First-principles data

crystal & space group & system & method & remark & result \\
\hline
HfWSi & Pnma & Ni substituting for Si, 1 in 8 & DFT (LDA) & doubtful: it includes the strain energy of another functional's geometry & substitution energy 1.44 eV \\
hexagonal NbZrHf$_2$N$_4$ & P$\bar{6}$m2 & (11$\bar{2}$0) surface, 7.7 Å film & hybrid DFT (HSE06) & - & theoretical band gap 0.00 eV \\
tetragonal Zn$_2$CdO$_3$ & I4/mmm & - & DFT-PBEsol & - & formation energy -1.18 eV per atom \\
tetragonal PdW$_4$Ta$_5$ & P4/mmm & (101) surface, 12.7 Å film & DFT (r2SCAN) & - & mean distance to the nearest neighbour 2.704 Å; distance between the film's outermost nuclei 11.79 Å; shortest distance between two atoms 2.591 Å \\